DFT results

Within harmonic transition-state theory on rev-vdW-DF2, the loss of one H atom from adsorbed CH₂N(CH)CH₂CH₂N to the Co/Si-terminated CoSi₂(110) surface, leaving CHN(CH)CH₂CH₂N* and H* (remark: this method missed its lab check on barriers) is found to have a log10 of the forward rate constant in s⁻¹ (200 °C) of 9.4, a log10 of the forward rate constant in s⁻¹ (300 °C) of 10.2, a log10 of the forward rate constant in s⁻¹ (400 °C) of 10.8 and a log10 of the backward rate constant in s⁻¹ (300 °C, per site at unit coverages) of 8.7. SiHCl₃* → SiCl₃* + H* on Si-terminated C54-TiSi₂(111) with 8.8 Br/nm² preadsorbed (cell cross-section 1.36 nm^2) was studied in harmonic transition-state theory on rev-vdW-DF2 (remark: this method missed its lab check on clean surfaces' barriers; the surface itself rearranges; the layer has a lower arrangement that the search missed; the search may have missed a lower arrangement of the layer; may include a further rebuilding of the surface; the layer is metastable; may be too fast, as any rise to the separated fragments isn't counted), where its log10 of the forward rate constant in s⁻¹ (200 °C) equals -3.1, its log10 of the forward rate constant in s⁻¹ (300 °C) equals -0.2 and its log10 of the forward rate constant in s⁻¹ (400 °C) equals 1.8. the reaction Rh(C2H4)2(Cp)* + O* → Rh(C2H4)2* + cyclo[CH(O)CHCHCHCH]* on Rh(111) precovered with 10.2 O per nm² (cell cross-section 1.57 nm^2) was studied in harmonic transition-state theory on rev-vdW-DF2 (remark: this method missed its lab check on clean surfaces' barriers; includes a transfer of charge that depends on the cell, and is probably overstated; only an estimate, as no saddle converged; may be too fast, as any rise to the separated fragments isn't counted), where its log10 of the forward rate constant in s⁻¹ (200 °C, per site at unit coverages) equals -2.3, its log10 of the forward rate constant in s⁻¹ (300 °C, per site at unit coverages) equals 0.5 and its log10 of the forward rate constant in s⁻¹ (400 °C, per site at unit coverages) equals 2.5. Within harmonic transition-state theory on optB88-vdW//rev-vdW-DF2, the reaction Ir(MeCp)(cod)* → Ir(cyclo[CCH2CH2CHCHCH2CH2CH])(MeCp)* + H* on Ir(211) precovered with 5.5 H per nm² (1.82 nm² cell, cod: 1,5-cyclooctadiene) (remark: the same calculation in rev-vdW-DF2 missed its lab check on clean surfaces' barriers; an adsorbate's ring lies on the surface, and has nearly left its metal; the barrier may be far too high, as the path may not begin at the reactant's lowest pose; may be too fast, as any rise to the separated fragments isn't counted) is found to have a log10 of the forward rate constant in s⁻¹ (200 °C) of 5.0, a log10 of the forward rate constant in s⁻¹ (300 °C) of 6.3 and a log10 of the forward rate constant in s⁻¹ (400 °C) of 7.2. the reaction Co(tmeda)Cl₂* + Si* → Co(tmeda)Cl* + SiCl* on Co(0001) (tmeda: tetramethylethylenediamine) was studied in harmonic transition-state theory on RPBE//rev-vdW-DF2 (remark: a bond is so stretched that an adsorbate may be little more than its pieces; close to its periodic image, so may depend on the cell's size; only an estimate, as no saddle converged; further bonds break past the saddle), where its log10 of the forward rate constant in s⁻¹ (200 °C, per site at unit coverages) equals 8.3, its log10 of the forward rate constant in s⁻¹ (300 °C, per site at unit coverages) equals 9.2 and its log10 of the forward rate constant in s⁻¹ (400 °C, per site at unit coverages) equals 9.8. Within harmonic transition-state theory on RPBE//rev-vdW-DF2, the reaction Ru(Me-amd)2(CO)2* → Ru(CH3NC(CH3)NCH2)(Me-amd)(CO)2* + H* on Ru(0001) precovered with 3.8 NH per nm² (1.59 nm² cell, Me-amd: N,N'-dimethylacetamidinate) (remark: may be too fast, as any rise to the separated fragments isn't counted; the reactant is unbound in this method, so this means little) is found to have a log10 of the forward rate constant in s⁻¹ (200 °C) of 8.0, a log10 of the forward rate constant in s⁻¹ (300 °C) of 8.9 and a log10 of the forward rate constant in s⁻¹ (400 °C) of 9.5. the decomposition of surface-bound H₂O to surface-bound OH and H on Mo(110) with 1.8 coadsorbed CH₂CHCHCH₂ per nm² (cell cross-section 1.12 nm^2) was studied in harmonic transition-state theory on optB88-vdW//rev-vdW-DF2 (remark: the same calculation in rev-vdW-DF2 missed its lab check on clean surfaces' barriers; the layer has a lower arrangement that the search missed), where its log10 of the forward rate constant in s⁻¹ (200 °C) equals 10.1, its log10 of the forward rate constant in s⁻¹ (300 °C) equals 10.4, its log10 of the forward rate constant in s⁻¹ (400 °C) equals 10.7 and its log10 of the backward rate constant in s⁻¹ (300 °C, per site at unit coverages) equals -2.6. the loss of one I atom from adsorbed Hf(NH₃)I₄ to the Hf/N-terminated HfN(100) surface, leaving Hf(NH₃)I₃* and I* was studied in harmonic transition-state theory on rev-vdW-DF2 (remark: this method missed its lab check on barriers), where its log10 of the forward rate constant in s⁻¹ (200 °C) equals 7.4, its log10 of the forward rate constant in s⁻¹ (300 °C) equals 8.3, its log10 of the forward rate constant in s⁻¹ (400 °C) equals 8.9 and its log10 of the backward rate constant in s⁻¹ (300 °C, per site at unit coverages) equals 11.3. dissociation of adsorbed SiHCl₃ into SiHCl₂* and Cl* on Si-terminated MoSi₂(112) (tetragonal phase) bearing 4.0 PF₃ per nm² (cell cross-section 1.24 nm^2) was studied in harmonic transition-state theory on optB88-vdW//rev-vdW-DF2 (remark: the same calculation in rev-vdW-DF2 missed its lab check on clean surfaces' barriers; an adsorbed state may be short-lived; the layer has a lower arrangement that the search missed; the search may have missed a lower arrangement of the layer; only an estimate, as no saddle converged), where its log10 of the forward rate constant in s⁻¹ (200 °C) equals 4.6, its log10 of the forward rate constant in s⁻¹ (300 °C) equals 5.8 and its log10 of the forward rate constant in s⁻¹ (400 °C) equals 6.6. Within harmonic transition-state theory on RPBE//rev-vdW-DF2, the dissociation of adsorbed AlCl₃ into adsorbed AlCl₂ and Cl on the F-covered, Al-terminated Al₃Ti(110) surface (15.0 F nm⁻²) (supercell area of 1.4 nm²) (remark: the surface itself rearranges; the layer rearranges into a lower form than its reference; an adsorbed state may be short-lived; the saddle has no imaginary mode on a rigid slab; counts from the reactant's rearranged layer; may include a further rebuilding of the surface; may be too fast, as any rise to the separated fragments isn't counted) is found to have a log10 of the forward rate constant in s⁻¹ (200 °C) of 6.7, a log10 of the forward rate constant in s⁻¹ (300 °C) of 7.6 and a log10 of the forward rate constant in s⁻¹ (400 °C) of 8.3. the reaction CH3CH2CH* → CH3CH2C* + H* on Al-terminated D023-ZrAl3(110) was studied in harmonic transition-state theory on rev-vdW-DF2 (remark: this method missed its lab check on barriers), where its log10 of the forward rate constant in s⁻¹ (200 °C) equals 2.7, its log10 of the forward rate constant in s⁻¹ (300 °C) equals 4.5, its log10 of the forward rate constant in s⁻¹ (400 °C) equals 5.9 and its log10 of the backward rate constant in s⁻¹ (300 °C, per site at unit coverages) equals 8.0. Within harmonic transition-state theory on rev-vdW-DF2, the elementary step cyclo[C(CHCH₂)CHCHCHCH]_ads → cyclo[C(CHCH₂)CCHCHCH]_ads + H_ads at the Al-terminated NiAl(100) surface (remark: this method missed its lab check on barriers) is found to have a log10 of the forward rate constant in s⁻¹ (200 °C) of -6.9, a log10 of the forward rate constant in s⁻¹ (300 °C) of -3.4, a log10 of the forward rate constant in s⁻¹ (400 °C) of -0.9 and a log10 of the backward rate constant in s⁻¹ (300 °C, per site at unit coverages) of -1.7. the reaction Al(N(CH3)2)(Cp)* → Al(Cp)* + N(CH3)2* on Al/Cu-terminated θ-CuAl2(101) was studied in harmonic transition-state theory on RPBE//rev-vdW-DF2, where its log10 of the forward rate constant in s⁻¹ (200 °C) equals 10.0, its log10 of the forward rate constant in s⁻¹ (300 °C) equals 10.5, its log10 of the forward rate constant in s⁻¹ (400 °C) equals 10.9 and its log10 of the backward rate constant in s⁻¹ (300 °C, per site at unit coverages) equals 8.2. formation of cyclo[CCHCH₂CH₂CHCHCH₂CH]* and H* from cyclo[CH₂CH₂CHCHCH₂CHCHCH]* on the Pt(111) facet was studied in harmonic transition-state theory on rev-vdW-DF2 (remark: this method missed its lab check on barriers), where its log10 of the forward rate constant in s⁻¹ (200 °C) equals 7.5, its log10 of the forward rate constant in s⁻¹ (300 °C) equals 8.5, its log10 of the forward rate constant in s⁻¹ (400 °C) equals 9.2 and its log10 of the backward rate constant in s⁻¹ (300 °C, per site at unit coverages) equals 7.5. Within harmonic transition-state theory on RPBE//rev-vdW-DF2, the reaction CoCl2* → CoCl* + Cl* on Al/Co-terminated CoAl(110) precovered with 3.3 CH3CH(CH2)CH3 per nm² (0.91 nm² cell) (remark: the saddle has no imaginary mode on a rigid slab; the barrier may be too low, as DFT didn't follow the whole path) is found to have a log10 of the forward rate constant in s⁻¹ (200 °C) of 11.5, a log10 of the forward rate constant in s⁻¹ (300 °C) of 11.7, a log10 of the forward rate constant in s⁻¹ (400 °C) of 11.8, a log10 of the backward rate constant in s⁻¹ (300 °C, per site at unit coverages) of 0.9 and a log10 of the reaction probability per collision from the gas (300 °C, if the layer doesn't block it) of 0.0. Within harmonic transition-state theory on RPBE//rev-vdW-DF2, the reaction SiH3CH3* → CH3* + SiH3* on Ni/Si-terminated NiSi(111) precovered with 1.9 dmap per nm² (1.54 nm² cell, dmap: 1-dimethylamino-2-propoxide) (remark: an adsorbed state may be short-lived; the layer has a lower arrangement that the search missed; a lower path, on which other bonds change too, may exist; the reactant is unbound in this method, so this means little) is found to have a log10 of the forward rate constant in s⁻¹ (200 °C) of -15.3, a log10 of the forward rate constant in s⁻¹ (300 °C) of -10.7 and a log10 of the forward rate constant in s⁻¹ (400 °C) of -7.4.